{"compound": "TiSnS3", "space_group": "P2_1/m", "method": "r2SCAN+rVV10", "elastic stiffness C44 [GPa]": 7.0, "elastic stiffness C55 [GPa]": 17.2, "elastic stiffness C66 [GPa]": 37.0, "elastic stiffness C15 [GPa]": 4.7, "elastic stiffness C25 [GPa]": -2.9, "elastic stiffness C35 [GPa]": 0.9}
{"compound": "Ba2H3I", "space_group": "P-3m1", "method": "DFT (r2SCAN)", "in-plane (ab) hole effective mass [m_0]": 0.33, "effective mass of holes in the c direction [m_0]": 36}